Calculated properties

The etch step *CoCl2 + *Cl → CoCl3(g) (the Co is an adatom, and takes Cl from the terrace) on Co(0001) with 1.2 Cl/nm² on the terrace (0.84 nm² surface cell) was studied in r2SCAN+rVV10 (remark: the saddle may be that of another motion), where its Co-Cl separation at the saddle point (bond formed in the reaction) equals 3.35 angstrom, its r‡(Co-Cl), shorter of two cleaved bonds equals 2.34 angstrom, its Co-Cl distance at the transition state, a bond that the reaction breaks, longer of two equals 2.36 angstrom and its lower bound on the imaginary frequency of the transition state equals 58 cm⁻¹.